DFT results

monoclinic AuNaSe2 (P21/c) by r²SCAN => mean electron effective mass 1.10 electron masses
trigonal Ga2NiS4 (P-3m1) by r2SCAN+rVV10 => bulk modulus 46 GPa